Relaxed structures from a DFT study of the step Hf(NMe2)4 → Hf(NMe2)3* + NMe2* on bare Ge(100), with buckled dimers (p(2×2))

They can include metastable forms, forms that only their symmetry keeps from distorting, and reference structures, such as a clean host or a free molecule. Many lattices were held, and may come from another functional. Learned potentials proposed many of the starting structures, and made any amorphous part.

A slab (8 C, 56 Ge, 40 H, 1 Hf and 4 N atoms), relaxed in r2SCAN+rVV10 with the first 32 atoms held:
109
Lattice="11.3135 0 0 0 11.3135 0 0 0 25" pbc="T T F"
H 3.683 0.842 4.757
H 9.322 0.855 4.75
H 4.815 1.974 4.757
H 10.459 1.992 4.75
H 0.855 3.665 4.75
H 6.498 3.683 4.757
H 1.992 4.802 4.75
H 7.63 4.815 4.757
H 3.665 6.511 4.75
H 9.34 6.498 4.757
H 4.802 7.648 4.75
H 10.472 7.63 4.757
H 0.842 9.34 4.757
H 6.511 9.322 4.75
H 1.974 10.472 4.757
H 7.648 10.459 4.75
Ge 2.828 0 5.688
Ge 8.485 0 5.688
Ge 0 2.828 5.688
Ge 5.657 2.828 5.688
Ge 2.828 5.657 5.688
Ge 8.485 5.657 5.688
Ge 0 8.485 5.688
Ge 5.657 8.485 5.688
Ge 1.414 1.414 7.102
Ge 7.071 1.414 7.102
Ge 4.243 4.243 7.102
Ge 9.899 4.243 7.102
Ge 1.414 7.071 7.102
Ge 7.071 7.071 7.102
Ge 4.243 9.899 7.102
Ge 9.899 9.899 7.102
Ge 11.303 0.012 8.508
Ge 8.525 2.789 8.518
Ge 2.78 2.872 8.518
Ge 0.007 5.646 8.515
Ge 5.646 5.667 8.509
Ge 2.867 8.445 8.516
Ge 8.453 8.518 8.519
Ge 5.669 11.309 8.512
Ge 4.227 1.438 9.838
Ge 7.097 4.244 9.842
Ge 1.426 9.887 9.835
Ge 9.896 7.092 9.858
Ge 9.927 1.398 10.018
Ge 1.377 4.254 10.031
Ge 4.258 7.041 10.016
Ge 7.061 9.922 10.011
Ge 2.828 0.006 11.208
Ge 5.663 2.842 11.219
Ge 8.521 5.629 11.237
Ge 0.041 8.467 11.228
Ge 8.494 0.001 11.477
Ge 11.294 2.82 11.513
Ge 2.799 5.672 11.479
Ge 5.64 8.51 11.462
Ge 1.577 1.392 12.787
Ge 7.08 1.556 12.805
Ge 4.167 4.084 12.805
Ge 7.167 7.058 12.773
Ge 1.416 7.229 12.821
Ge 4.049 9.847 12.81
Ge 9.949 9.758 12.77
Ge 9.744 4.24 12.853
Ge 4.941 0.669 13.565
Ge 6.294 4.939 13.609
Ge 0.682 10.666 13.905
Ge 10.825 6.174 13.964
Ge 9.002 7.884 14.192
Ge 3.268 2.36 14.406
Ge 7.98 3.283 14.408
Ge 2.429 8.847 14.467
H 9.799 1.196 14.667
H 11.287 2.055 15.1
H 2.034 5.591 15.313
H 6.545 9.674 15.27
C 10.566 1.3 15.442
H 6.038 0.01 15.71
N 11.233 0.006 15.678
H 1.177 4.086 15.71
N 0 5.879 15.758
C 1.247 5.166 15.943
Hf 9.6 9.83 15.948
C 6.552 10.412 16.076
H 1.629 0.993 16.448
H 10.091 1.673 16.355
H 10.042 4.279 16.398
H 9.343 5.91 16.483
N 7.901 10.726 16.49
C 10.269 5.34 16.605
C 0.952 0.172 16.716
H 0.688 8.42 16.815
H 1.54 10.572 16.815
H 5.952 10.022 16.911
H 1.576 5.249 16.99
H 7.631 1.414 17.13
C 7.94 0.435 17.523
H 0.483 0.404 17.681
H 10.571 5.405 17.662
N 10.144 8.982 17.672
C 0.162 8.405 17.778
H 8.952 0.538 17.934
H 0.115 7.354 18.084
H 7.276 0.17 18.359
H 0.77 8.955 18.513
H 8.401 9.272 18.807
C 9.4 8.846 18.908
H 9.295 7.787 19.183
H 9.915 9.351 19.74

A slab (8 C, 56 Ge, 40 H, 1 Hf and 4 N atoms), relaxed in rev-vdW-DF2 with the first 32 atoms held:
109
Lattice="11.3135 0 0 0 11.3135 0 0 0 25" pbc="T T F"
H 3.683 0.842 4.757
H 9.322 0.855 4.75
H 4.815 1.974 4.757
H 10.459 1.992 4.75
H 0.855 3.665 4.75
H 6.498 3.683 4.757
H 1.992 4.802 4.75
H 7.63 4.815 4.757
H 3.665 6.511 4.75
H 9.34 6.498 4.757
H 4.802 7.648 4.75
H 10.472 7.63 4.757
H 0.842 9.34 4.757
H 6.511 9.322 4.75
H 1.974 10.472 4.757
H 7.648 10.459 4.75
Ge 2.828 0 5.688
Ge 8.485 0 5.688
Ge 0 2.828 5.688
Ge 5.657 2.828 5.688
Ge 2.828 5.657 5.688
Ge 8.485 5.657 5.688
Ge 0 8.485 5.688
Ge 5.657 8.485 5.688
Ge 1.414 1.414 7.102
Ge 7.071 1.414 7.102
Ge 4.243 4.243 7.102
Ge 9.899 4.243 7.102
Ge 1.414 7.071 7.102
Ge 7.071 7.071 7.102
Ge 4.243 9.899 7.102
Ge 9.899 9.899 7.102
Ge 11.306 0.011 8.547
Ge 5.648 5.664 8.545
Ge 5.668 0 8.552
Ge 8.527 2.785 8.564
Ge 2.778 2.873 8.564
Ge 0.005 5.647 8.555
Ge 2.87 8.442 8.559
Ge 8.453 8.517 8.564
Ge 4.237 1.446 9.93
Ge 7.104 4.254 9.925
Ge 9.906 7.098 9.947
Ge 1.433 9.892 9.919
Ge 9.934 1.392 10.095
Ge 1.365 4.25 10.105
Ge 4.264 7.034 10.086
Ge 7.063 9.932 10.082
Ge 2.842 0.005 11.342
Ge 5.676 2.855 11.355
Ge 8.53 5.631 11.365
Ge 0.047 8.479 11.365
Ge 11.288 2.817 11.633
Ge 2.793 5.672 11.574
Ge 5.638 8.517 11.557
Ge 8.5 11.311 11.592
Ge 1.583 1.399 12.949
Ge 7.16 7.072 12.917
Ge 9.929 9.75 12.941
Ge 7.1 1.557 12.967
Ge 4.123 4.072 12.957
Ge 9.725 4.213 13.022
Ge 1.435 7.225 12.979
Ge 4.038 9.804 12.974
Ge 4.93 0.66 13.728
Ge 6.269 4.939 13.784
Ge 10.831 6.157 14.131
Ge 0.685 10.645 14.077
Ge 8.996 7.875 14.391
Ge 3.246 2.37 14.642
Ge 7.978 3.266 14.653
Ge 2.445 8.806 14.701
H 9.799 1.224 14.879
H 0.016 2.066 15.254
H 2.058 5.608 15.499
H 6.569 9.541 15.528
C 10.597 1.326 15.636
N 11.242 0.02 15.879
H 1.224 4.088 15.945
N 0.012 5.872 15.943
H 5.968 11.195 15.872
C 1.273 5.184 16.149
Hf 9.589 9.857 16.13
C 6.539 10.333 16.294
H 1.672 0.987 16.632
H 10.155 1.733 16.563
H 10.048 4.273 16.619
H 9.345 5.92 16.67
N 7.876 10.746 16.68
C 10.279 5.347 16.804
C 0.975 0.172 16.909
H 0.675 8.393 17.032
H 1.554 10.557 17.007
H 7.494 1.456 17.223
H 1.607 5.303 17.201
H 5.96 9.959 17.164
C 7.868 0.508 17.662
H 0.519 0.418 17.888
H 10.582 5.433 17.869
N 10.124 8.999 17.867
C 0.14 8.412 17.999
H 8.885 0.694 18.054
H 0.08 7.364 18.343
H 7.225 0.246 18.527
H 0.754 8.98 18.729
H 8.357 9.313 18.98
C 9.36 8.877 19.098
H 9.242 7.812 19.383
H 9.871 9.388 19.941

A slab (8 C, 56 Ge, 40 H, 1 Hf and 4 N atoms), relaxed in PBEsol with the first 32 atoms held:
109
Lattice="11.3135 0 0 0 11.3135 0 0 0 25" pbc="T T F"
H 3.683 0.842 4.757
H 9.322 0.855 4.75
H 4.815 1.974 4.757
H 10.459 1.992 4.75
H 0.855 3.665 4.75
H 6.498 3.683 4.757
H 1.992 4.802 4.75
H 7.63 4.815 4.757
H 3.665 6.511 4.75
H 9.34 6.498 4.757
H 4.802 7.648 4.75
H 10.472 7.63 4.757
H 0.842 9.34 4.757
H 6.511 9.322 4.75
H 1.974 10.472 4.757
H 7.648 10.459 4.75
Ge 2.828 0 5.688
Ge 8.485 0 5.688
Ge 0 2.828 5.688
Ge 5.657 2.828 5.688
Ge 2.828 5.657 5.688
Ge 8.485 5.657 5.688
Ge 0 8.485 5.688
Ge 5.657 8.485 5.688
Ge 1.414 1.414 7.102
Ge 7.071 1.414 7.102
Ge 4.243 4.243 7.102
Ge 9.899 4.243 7.102
Ge 1.414 7.071 7.102
Ge 7.071 7.071 7.102
Ge 4.243 9.899 7.102
Ge 9.899 9.899 7.102
Ge 5.66 0.001 8.526
Ge 11.309 0.01 8.519
Ge 8.527 2.786 8.531
Ge 2.781 2.872 8.53
Ge 0.01 5.643 8.521
Ge 5.651 5.663 8.52
Ge 2.872 8.442 8.531
Ge 8.445 8.526 8.526
Ge 4.227 1.447 9.88
Ge 7.106 4.247 9.872
Ge 9.903 7.103 9.86
Ge 1.445 9.899 9.866
Ge 9.93 1.393 10.035
Ge 1.38 4.253 10.046
Ge 4.269 7.037 10.037
Ge 7.048 9.923 10.03
Ge 2.833 0.018 11.287
Ge 5.672 2.848 11.278
Ge 8.531 5.653 11.256
Ge 0.043 8.473 11.251
Ge 11.3 2.817 11.532
Ge 2.806 5.669 11.501
Ge 5.636 8.509 11.502
Ge 8.488 11.31 11.495
Ge 7.175 7.055 12.814
Ge 1.432 7.239 12.843
Ge 9.92 9.741 12.793
Ge 1.547 1.395 12.868
Ge 7.096 1.545 12.864
Ge 4.131 4.059 12.866
Ge 9.758 4.248 12.858
Ge 4.038 9.821 12.891
Ge 4.928 0.671 13.62
Ge 6.299 4.904 13.609
Ge 0.637 10.637 13.942
Ge 10.856 6.166 13.987
Ge 9.033 7.862 14.236
Ge 8.03 3.296 14.427
Ge 3.241 2.348 14.497
Ge 2.388 8.836 14.539
H 9.597 1.062 14.918
H 11.108 1.954 15.175
H 2.105 5.669 15.314
C 10.466 1.16 15.612
H 5.82 9.96 15.561
H 1.316 4.097 15.664
N 11.18 11.201 15.744
N 0.059 5.848 15.771
C 1.329 5.184 15.935
Hf 9.37 9.948 15.914
H 7.083 8.792 16.023
H 6.24 1.099 16.09
C 6.626 9.77 16.307
N 7.62 10.827 16.3
H 10.095 4.225 16.371
H 1.606 0.806 16.543
H 9.413 5.872 16.531
H 10.099 1.516 16.596
C 10.347 5.285 16.616
C 7.08 0.767 16.746
H 7.836 1.568 16.729
H 1.47 10.355 16.827
C 0.899 11.298 16.779
H 0.125 8.212 16.928
H 1.658 5.247 16.994
H 6.16 9.652 17.308
H 10.673 5.308 17.677
N 9.726 9.195 17.732
H 0.436 0.181 17.765
H 6.667 0.68 17.775
C 10.936 8.413 17.898
H 10.708 7.417 18.329
H 0.344 8.92 18.574
H 8.076 9.923 18.816
C 8.986 9.318 18.965
H 8.686 8.323 19.356
H 9.598 9.804 19.754
